[r2SCAN meta-GGA] YCu4Be [P-6m2]: density = 6.95 g cm⁻³, ΔE vs. competing phases = 34 meV/atom, atomisation energy per atom = 4.08 eV atom⁻¹, D(EF) = 0.57 per eV per atom